First-principles data

Cd2SiGeP3Bi (P1) by DFT-PBEsol -> m$_e$* 0.06 m_0